Calculated properties

Q: What does r²SCAN give for GaVSc₂C in P4/mmm, No. 123?
A: The net moment is 0.36 μB/atom.

Q: What does r2SCAN+rVV10 give for Ba₅Sb₂ in C2/c, No. 15?
A: The net moment is 0.00 μB/atom.

Q: What does r²SCAN give for BaSr4In in P4/mmm?
A: The net moment is 0.00 μB/atom.

Task: estimate the r2SCAN+U result for NpNaKBr₆ in P3̄1c, No. 163.
Answer: net moment 0.33 μB/atom

Task: estimate the r²SCAN result for ordered Hf₁.₅Zr₁.₅Co₂ in Amm2, No. 38.
Answer: net moment 0.03 μB/atom

Q: What does r²SCAN give for Mn2FeN2 in I4/mmm?
A: The net moment is 0.00 μB/atom.

Task: estimate the r²SCAN result for Mg₂₃Ce₆Ge in Fm3̄m, No. 225.
Answer: net moment 0.09 μB/atom

Q: What does r2SCAN+U give for RuFeSr₂O₆ in Fm3̄m, No. 225?
A: The net moment is 0.00 μB/atom.

Q: What does r²SCAN give for Ga₂PtSc₆ in Immm, No. 71?
A: The net moment is 0.07 μB/atom.

Task: estimate the r²SCAN result for Cr2MnRu in Pmmm.
Answer: net moment 0.78 μB/atom

Task: estimate the r²SCAN result for Co₇Sc₃B₂ in R3̄m, No. 166.
Answer: net moment 0.00 μB/atom

Q: What does r²SCAN give for HfLa₇ in Fm3̄m, No. 225?
A: The net moment is 0.00 μB/atom.

Task: estimate the r²SCAN result for Sc3FeAl3Si2 in P-62m.
Answer: net moment 0.00 μB/atom

Task: estimate the r²SCAN result for NiMnSb₆ in C2/m, No. 12.
Answer: net moment 0.00 μB/atom

Task: estimate the r²SCAN result for Ru₂CoV₃ in Cmmm, No. 65.
Answer: net moment 0.00 μB/atom

Q: What does r2SCAN+rVV10 give for Ba2LaZnSe5 in Cmc21?
A: The net moment is 0.00 μB/atom.

Task: estimate the r²SCAN result for FeMn₃V₄ in Pmmm, No. 47.
Answer: net moment 0.18 μB/atom

Q: What does r²SCAN give for Zr₂FeLaN₄ in Cmcm, No. 63?
A: The net moment is 0.00 μB/atom.

Task: estimate the r²SCAN result for Mn3Pd12In in P4/mmm.
Answer: net moment 0.93 μB/atom

Task: estimate the r²SCAN result for Pa₂Li₃NaSe₆ in C2/m, No. 12.
Answer: net moment 0.00 μB/atom

Q: What does r²SCAN give for LaAg2TeO6 in P21/c?
A: The net moment is 0.10 μB/atom.

Q: What does r²SCAN give for La3SnO3 in C2/m?
A: The net moment is 0.06 μB/atom.

Q: What does r²SCAN give for BaSn2F11 in Cmmm?
A: The net moment is 0.07 μB/atom.

Task: estimate the r2SCAN+rVV10 result for OsLi₂RbCl₈ in P1̄, No. 2.
Answer: net moment 0.00 μB/atom